First-principles data

OFR2 predicts that orthorhombic Cs2AgAuCl4F2 (Fmmm) has an electron effective mass m* of 0.98 mₑ.
vdW-DF-cx gives monoclinic K2Na2PbO4 (C2/m) an electron effective mass m* of 0.34 mₑ.